{"compound": "K2RuBr6(110)", "space_group": "C2/m", "system": "thickness t = 11.7 Å", "method": "vdW-DF", "density of states within about 0.2 eV of the Fermi energy [states/eV per atom]": 0.716, "spin polarization near EF [%]": -99.98, "maximum atom-resolved spin moment [Bohr magnetons]": 1.349}
{"compound": "rock-salt InAs(110)", "system": "thickness t = 4.0 Å", "method": "GGA-PBEsol", "density of states within about 0.2 eV of the Fermi energy [states/eV per atom]": 0.386}
{"compound": "RuIr4(10-11)", "space_group": "R-3m", "system": "thickness t = 7.0 Å", "method": "r²SCAN", "density of states within about 0.2 eV of the Fermi energy [states/eV per atom]": 1.075}
{"compound": "Ru3B(110)", "space_group": "Cmcm", "system": "thickness t = 10.6 Å", "method": "GGA-PBEsol", "density of states within about 0.2 eV of the Fermi energy [states/eV per atom]": 0.935}
{"compound": "orthorhombic YNiO3(100)", "system": "thickness t = 11.0 Å", "method": "GGA-PBEsol", "density of states within about 0.2 eV of the Fermi energy [states/eV per atom]": 0.293, "maximum atom-resolved spin moment [Bohr magnetons]": 0.437}
{"compound": "Ca6NiAs2(10-10)", "space_group": "P-62m", "system": "thickness t = 6.8 Å", "method": "LDA", "density of states within about 0.2 eV of the Fermi energy [states/eV per atom]": 0.670}
{"compound": "Ni2In3", "space_group": "P-3m1", "method": "GGA-PBEsol", "density of states within about 0.2 eV of the Fermi energy [states/eV per atom]": 0.333}
{"compound": "CoCuSn6(10-10)", "space_group": "R-3", "system": "thickness t = 8.8 Å", "method": "GGA-PBEsol", "density of states within about 0.2 eV of the Fermi energy [states/eV per atom]": 0.525}